{"compound": "ZrCrSb", "space_group": "#62", "method": "PBEsol+DMFT", "largest long-lived d-shell local moment in the paramagnetic state [Bohr magnetons]": 2.923, "largest instantaneous d-shell moment m_inst [Bohr magnetons]": 3.350}
{"compound": "NbNi2", "space_group": "Fd-3m", "system": "+1.6% biaxial strain in the (001) plane", "method": "PBEsol+DMFT", "largest long-lived d-shell local moment in the paramagnetic state [Bohr magnetons]": 0.311, "largest instantaneous d-shell moment m_inst [Bohr magnetons]": 1.784, "mass enhancement m*/m": 1.370}
{"compound": "VO2(R)", "system": "+1.2% shear deformation between [110] and [001]", "method": "PBEsol+DMFT", "largest long-lived d-shell local moment in the paramagnetic state [Bohr magnetons]": 0.685, "largest instantaneous d-shell moment m_inst [Bohr magnetons]": 1.584, "mass enhancement m*/m": 2.045}
{"compound": "RhCoNi2Ag2", "space_group": "#8", "method": "PBEsol+DMFT", "largest long-lived d-shell local moment in the paramagnetic state [Bohr magnetons]": 1.535, "largest instantaneous d-shell moment m_inst [Bohr magnetons]": 1.851, "mass enhancement m*/m": 3.869}